formula; space group; case; functional; volume [Å³ per atom]
Tl2HgSnS4; C2, no. 5; -; HSE06; 28.4
Cd2HgZn2Te5; R3m, no. 160; R3m order with 20% unlike pairs; PET-OMat-S (machine-learned potential); 33.7
magnesium germanium diarsenide (MgGeAs2); I-42d, no. 122; -; PBEsol; 24.7
Cu2Ge; Fm-3m; -; rSCAN; 14.9
La2Pt3ZnSb4; P-4m2, no. 115; -; MACE-MPA-0 (machine-learned potential); 23.4
Li2CdSiS2Se2; C2, no. 5; -; HSE06; 22.1
BaSrMgGa2P4; Cm, no. 8; -; SevenNet-l3i5 (machine-learned potential); 23.3
BaLiBiTe3; P2_1/m, no. 11; -; PET-MAD-S 1.6 (machine-learned potential); 35.2